DFT results

Within PBEsol on HSE06 geometries, the complex formed by manganese substituting for gallium and a nitrogen vacancy (MnGa–VN) in α-GaN (charge +2, spin 3/2, about Cs symmetry, nucleus: Ga with 3 N at 1.89 Å, 3.45 Å from the atom with the most spin) (remark: may be spin-contaminated; the isotropic part lacks core polarization) is found to have an A_iso(⁶⁹Ga) of -11.5 MHz and a b(⁶⁹Ga) (axial hf term, A∥ = a + 2b) of -5.98 MHz.